First-principles data

Task: estimate the optB88-vdW result for ZrSnS3Se [P3m1] (remark: without LO-TO splitting).
Answer: highest zone-center phonon frequency 321 cm-1

Task: estimate the r2SCAN meta-GGA result for O6PtSrW [P312] (remark: without LO-TO splitting).
Answer: highest zone-center phonon frequency 766 cm-1

Q: What does DFT (PBEsol) give for Pt7Ni2 [P-31m]?
A: The lowest optical phonon at the zone centre (negative if imaginary) is 67.16 cm⁻¹.

Task: estimate the EAM (force field) result for L12 zirconium trialuminide [Pm-3m] (remark: without LO-TO splitting).
Answer: highest zone-center phonon frequency 261 cm-1

Task: estimate the DFT (PBEsol) result for AlCCo2Fe [P4/mmm].
Answer: elastic constant C13 125.3 GPa, elastic constant C33 520.4 GPa, elastic constant C44 121.3 GPa, largest spin moment on one atom 0.388 μB, Poisson's ratio (Hill average) 0.266 and longitudinal speed of sound in a polycrystal 7.932 km/s

Task: estimate the MACE-MPA-0 (machine-learned potential) result for HfV10Zr [C2/m] (under biaxial strain of -0.8% in the (001) plane).
Answer: energy relative to the unstrained cell 0.876 meV/atom and mean in-plane stress, positive in tension -1.179 GPa

Q: What does r2SCAN meta-GGA give for As2Cd3PRbZn [Pmm2]?
A: The volume is 25 Å³/atom.

Q: What does PET-MAD-S 1.6 (machine-learned potential) give for AgBaGeSr [R3m]?
A: The shear modulus (Hill average) is 9.21 GPa, the Young's modulus (Hill average) is 23.45 GPa, the elastic constant C11 is 62.20 GPa, the elastic constant C12 is 11.79 GPa, the elastic constant C13 is 4.41 GPa and the elastic constant C33 is 18.00 GPa.

Task: estimate the HISS result for Cu2KSbSe4 [I-42m] (remark: doubtful: it relaxed to a cell whose proportions differ from the given one's by over 8%).
Answer: calculated band gap 1.7 eV

Q: What does M08-HX give for CsKO2Pd [C2/m]?
A: The calculated band gap is 6.1 eV.

Q: What does DFT (PBEsol) give for BaLaN4 [C2]?
A: The formation energy is -0.8 eV/atom.

Task: estimate the DFT (PBEsol) result for O2ScY [R-3m].
Answer: formation energy -2.9 eV/atom

Q: What does DFT (PBEsol) give for CuPd5Ti2 [I4/mmm] (under biaxial strain of -2.4% in the (001) plane) (remark: doubtful: two programs disagree under PBEsol)?
A: The density of states within about 0.2 eV of the Fermi level is 1.043 states/eV per atom.

Q: What does DFT (PBEsol) give for AlF4GaIn2O4 [Cm]?
A: The mean distance from Ga to its 5 nearest neighbours is 1.953 Å and the mean distance from In to its 5 nearest neighbours is 2.062 Å.

Task: estimate the DFT-LDA result for IrRuSnTi [I-4m2].
Answer: calculated band gap 0.0 eV

Q: What does DFT (PBEsol) give for Ba2Mg2Se3S [Pmm2]?
A: The volume is 27 Å³/atom.